Simulation summary

Task: estimate the PBE0-1/3 result for ordered Mg0.5Cd0.5SiAs2 in I-4, No. 82 (+2.4% [110] uniaxial strain).
Answer: calculated smallest direct gap 2.804 eV